When the neutral O vacancy (site 3 of 4) in Hf$_4$SnGeSi$_2$O$_{16}$ (#115) (relative to the pure elements, supercell of 24 atoms) is calculated with SevenNet-0 (machine-learned potential), the formation enthalpy is 3.5 eV.
We ran DFT (PBE) on Zr2TiSiO8 (I-4m2) and found that its Debye temperature Θ$_D$ from the average sound velocity is 583.4 K.
When a sheet of Ti$_2$N$_2$ClBr (#25) (1L) is calculated with r2SCAN+rVV10, the formation enthalpy is -1.8 eV/atom.
When the neutral Zn vacancy (site 6 of 7) in zinc sulfide (#8) (supercell size: 42 atoms) is calculated with DFT (PBEsol), the average outward relaxation of the first-neighbor shell around the defect is -0.086 Å and the largest displacement magnitude among host-lattice atoms is 0.122 Å.
We ran PBEsol+D3 on 3C-silicon carbide (110) (d$_{slab}$ = 9.3 Å, hydrogen termination) and found that its ionization energy is 5.1 eV.
When B2 cobalt aluminide (110) (12.0 Å thin film) is calculated with DFT (PBEsol), the electronic DOS in a window of about ±0.2 eV centered on the Fermi energy is 0.518 states/eV per atom.
When Ag substituting for Mg in MgZn2O3 (P-3m1) (under +3% of biaxial strain in the (0001) plane ({111} on the underlying cubic axes), 1 in 4) is calculated with DFT (PBEsol), the substitutional energy is 6.0 eV.
When L10 TiGa (P4/mmm) is calculated with DFT (PBE), the electronic DOS in a window of about ±0.2 eV centered on the Fermi energy is 0.698 states/eV per atom and the mean Fermi speed is 4.250 10⁵ m/s.
We ran MACE-MPA-0+D3(BJ) (machine-learned potential) on a sheet of SnSSe (P-3m1) (1 layer) and found that its cleaving energy is 0.4 J/m2.
We ran hybrid DFT (HSE06) on Al$_6$As$_2$PSb$_3$ (#157) and found that its calculated largest spacing between adjacent energy levels near the Fermi level is 1.124 eV and its calculated energy gap between occupied and unoccupied states is 1.124 eV.
When a neutral Sr vacancy in SrPt2 (Fd-3m) (24-atom cell, Pt-rich) is calculated with DFT (PBE), the formation enthalpy is -0.6 eV.
When a Sn dopant on a Si site in β1-trinickel silicide (1 in every 8 substituted) is calculated with PET-OMat-S (machine-learned potential), the substitutional energy is 1.4 eV.
When WSnS$_4$ (#74) is calculated with DFT (LDA), the electronic DOS in a window of about ±0.4 eV centered on the Fermi energy is 0.393 states/eV per atom.
When NbRu$_2$Al (110) (#123) (4.4 Å thin film) is calculated with PET-OMAD-S (machine-learned potential), the surface energy per unit area is 2.3 J/m2.
When InBP$_2$ (#156) is calculated with SevenNet-0 (machine-learned potential), the formation enthalpy is 0.1 eV/atom.
We ran r2SCAN+D3(BJ) on ordered Sn$_{0.25}$Si$_{0.75}$O$_2$ (#5) and found that its mean high-frequency relative permittivity is 2.428 and its isotropically averaged refractive index n(λ → ∞) is 1.558.
When CoNiGeSi (#31) is calculated with DFT (PBE) (remark: doubtful: it includes the strain energy of another functional's geometry), the formation enthalpy is -0.4 eV/atom.
Experimentally, MgO (Fm-3m) has a mean surface energy of 1 J/m² (298 K). When wurtzite magnesium oxide (10$\bar{1}$0) (17.2 Å thin film) is calculated with DFT (PBEsol), the surface energy per unit area is 1.4 J/m2.
When MgZn$_2$Se$_3$ (010) (#44) (18.3 Å thin film) is calculated with DFT (PBEsol), the ionization energy is 6.0 eV.
When the (110) surface of Ti3Co2NiSi3 (Amm2) (3.5 Å film) is calculated with DFT (PBEsol), the avg. NN distance r$_{NN}$ is 2.324 Å, the vertical distance between the film's topmost and bottommost nuclei is 2.735 Å and the min. internuclear distance is 2.243 Å.
When a Si dopant on a Sb site in a sheet of BiSbTe$_3$ (+0.8% in-plane biaxial strain, 14.3% Si doping) is calculated with hybrid DFT (HSE06) (remark: doubtful), the calculated largest spacing between adjacent energy levels near the Fermi level is 0.445 eV and the net μ$_{spin}$ per cell is 1 μ_B.
In experiments on GaAs (F-43m), the surface energy is 0.76 J/m² ((110) face, fracture surface energy). When wurtzite gallium arsenide (11$\bar{2}$0) (12.0 Å thin film) is calculated with SevenNet-0 (machine-learned potential), the surface energy per unit area is 0.5 J/m2.
When a W dopant on a Mo site in NbMoSe$_4$ (#187) (1 in every 4 substituted) is calculated with r2SCAN+D3(BJ), the electronic DOS in a window of about ±0.4 eV centered on the Fermi energy is 0.375 states/eV per atom.
We ran DFT (PBE) on In substituting for Si in a sheet of SiTe2 (14.3% In) and found that its work function Φ is 4.8 eV.
We ran DFT (PBE) on HfTi3N4 (C2/m) (remark: doubtful: it includes the strain energy of another functional's geometry) and found that its formation enthalpy is -1.7 eV/atom.
When a neutral Se-on-Mo antisite defect in ordered W$_{0.5}$Mo$_{0.5}$Se$_2$ (#187) (biaxially strained by -1.2% in the (0001) plane, cell of 24 atoms) is calculated with r2SCAN+rVV10, the calculated energy gap between occupied and unoccupied states is 0.000 eV.
We ran HSE06@PBE on wurtzite boron nitride (11$\bar{2}$0) (5.1 Å thin film) and found that its ionization energy is 7.5 eV.
When BaSrHfZrO6 (Pmmm) is calculated with DFT (PBEsol), the average distance from Sr to its 12 nearest neighbors is 2.918 Å.
We ran DFT (PBEsol) on the neutral Se vacancy in a sheet of Hf$_3$S$_4$Se$_2$ (supercell size: 27 atoms) and found that its thickness t measured between outermost atomic centres is 3.301 Å, its average outward relaxation of the first-neighbor shell around the defect is 0.295 Å and its largest displacement magnitude among host-lattice atoms is 0.303 Å.
When a neutral Cs vacancy (site 1 of 3) in Cs3SbAsI9 (P3m1) (28-atom cell) is calculated with DFT (PBE), the average outward relaxation of the first-neighbor shell around the defect is 0.008 Å and the largest displacement magnitude among host-lattice atoms is 0.200 Å.
When ordered InP$_{0.5}$As$_{0.5}$ (11$\bar{2}$0) (#160) (6.4 Å thin film) is calculated with DFT (r2SCAN), the ionization energy is 5.3 eV.
We ran DFT (PBE) on orthorhombic magnesium germanium nitride (100) (#33) (8.2 Å thin film) (remark: doubtful: it includes the strain energy of another functional's geometry) and found that its surface energy per unit area is 1.6 J/m2.